First-principles data

Compound, Case, Theory, Remark, Mean energy of the second-lowest majority-spin Mo d level in the conduction band above the valence band edge [eV], Lower edge of the second-lowest majority-spin Mo d resonance in the conduction band relative to the valence band maximum [eV], top of the second-lowest majority-spin Mo d level in the conduction band above the valence band edge [eV], Filling fraction of the second-lowest Mo d level in the conduction band for the majority spin [%], Percentage of the second-lowest majority-spin Mo d level in the conduction band residing on the Mo atom [%]
"Mo-doped MgZnO₂ (Pmc2₁), 6.25% Mo_Mg, 1.3×10²¹ cm⁻³", "ordered alloy, periodic array of neutral dopants, at the undoped r2SCAN lattice, site symmetry 1, no spin-orbit coupling", TASK on r2SCAN geometries, "not checked against measurements; another form is close in energy, and other methods may prefer it; its carriers are neither clearly free nor bound", 5.40, 5.18, 5.91, 0.0, 53